Simulation summary

With HSE06, we obtain for Fr3Rb2AuSb2 (R-3m) a computed least direct gap of 1.72 eV, a computed band gap with spin-orbit coupling of 1.17 eV and a computed least direct gap with spin-orbit coupling of 1.55 eV.

Calculations on Ca2CuF6 (Cmce) with HSE06 yield a computed least direct gap of 5.74 eV.

Calculations on Tl2MnCl5 (Cm, No. 8) with HSE06 yield a computed least direct gap of 2.25 eV and a computed band gap with spin-orbit coupling of 1.91 eV.

With HSE06, we obtain for SnGeTe2 (R-3m) a computed least direct gap of 0.46 eV, a computed band gap with spin-orbit coupling of 0.18 eV and a computed least direct gap with spin-orbit coupling of 0.23 eV.

Calculations on AcFeIO6 (P312, No. 149) with HSE06 yield a computed least direct gap of 1.47 eV and a computed band gap with spin-orbit coupling of 1.13 eV.

Calculations on Ba3La2UN6 (C2/m, No. 12) with HSE06 yield a computed least direct gap of 1.13 eV, a computed band gap with spin-orbit coupling of 1.00 eV and a computed least direct gap with spin-orbit coupling of 1.00 eV.

With HSE06, we obtain for K2NpSnS4 (P2/m, No. 10) a computed least direct gap of 1.35 eV.

Calculations on NiPuBr6 (C2/m, No. 12) with r2SCAN+U+rVV10 yield a computed least direct gap of 0.95 eV and a computed band gap with spin-orbit coupling of 0.87 eV.

Calculations on KAg5Cl6 (C2/m, No. 12) with HSE06 yield a computed least direct gap of 2.97 eV and a computed band gap with spin-orbit coupling of 2.92 eV.

Calculations on C4H18Ca2Cl4O8 (P2_1/c, No. 14) with HSE06 yield a computed least direct gap of 6.79 eV and a computed band gap with spin-orbit coupling of 6.79 eV.

With HSE06, we obtain for Hg2RhF8 (P-1) a computed least direct gap of 2.36 eV.

With HSE06, we obtain for Na3Ag3CdCl8 (R-3m, No. 166) a computed least direct gap of 4.15 eV and a computed band gap with spin-orbit coupling of 4.11 eV.

Calculations on SrV(BO3)2 (P-1) with HSE06 yield a computed least direct gap of 3.07 eV.

With HSE06, we obtain for BiInS (C2/m, No. 12) a computed least direct gap of 0.96 eV, a computed band gap with spin-orbit coupling of 0.40 eV and a computed least direct gap with spin-orbit coupling of 0.40 eV.

With HSE06, we obtain for Li3Sr2YbBiSb2 (Amm2) a computed least direct gap of 1.16 eV, a computed band gap with spin-orbit coupling of 0.82 eV and a computed least direct gap with spin-orbit coupling of 0.82 eV.

Calculations on ZnTeI (C2/m, No. 12) with HSE06 yield a computed least direct gap of 2.04 eV, a computed band gap with spin-orbit coupling of 1.83 eV and a computed least direct gap with spin-orbit coupling of 1.95 eV.

With HSE06, we obtain for Li2CaThTe4 (P2/m, No. 10) a computed least direct gap of 1.51 eV, a computed band gap with spin-orbit coupling of 1.30 eV and a computed least direct gap with spin-orbit coupling of 1.30 eV.

Calculations on Rb4PtO4 (C2/m, No. 12) with r2SCAN yield a computed least direct gap of 0.33 eV and a computed band gap with spin-orbit coupling of 0.35 eV.

With HSE06, we obtain for RbK2UTe4 (P2/m) a computed least direct gap of 0.94 eV.

Calculations on Y2Cr4Ga3N3 (C2/c) with HSE06 yield a computed least direct gap of 1.14 eV.

With HSE06, we obtain for TlIn5S7 (P2_1/m, No. 11) a computed least direct gap of 1.34 eV, a computed band gap with spin-orbit coupling of 1.32 eV and a computed least direct gap with spin-orbit coupling of 1.32 eV.

Calculations on OsSbSe (P2_1/c, No. 14) with r2SCAN yield a computed least direct gap of 1.38 eV and a computed band gap with spin-orbit coupling of 1.12 eV.

With HSE06, we obtain for Fr2AgF6 (I4/mmm, No. 139) a computed least direct gap of 2.01 eV and a computed band gap with spin-orbit coupling of 2.00 eV.

Calculations on In4IBrCl2 (P2/m, No. 10) with HSE06 yield a computed least direct gap of 1.33 eV, a computed band gap with spin-orbit coupling of 1.28 eV and a computed least direct gap with spin-orbit coupling of 1.28 eV.